DFT results

Al4NiY2Ge2 (I4/mmm, No. 139), biaxially strained by -3.6% in the (110) plane, cell otherwise fixed by MS-B86bl → computed bandgap energy 0.00 eV
MgSiAsP (Cc, No. 9), P1 atomic arrangement with 67% mixed pairs by evGW@r²SCAN → computed bandgap energy 1.91 eV
Sc2TaC2 (C2/c), -2% biaxial strain in the (001) plane by HSE → computed bandgap energy 0.00 eV
ZnNaCs2F6 (Fm-3m, No. 225), biaxially strained by +1% in the (111) plane, cell otherwise fixed by HSE → computed bandgap energy 0.00 eV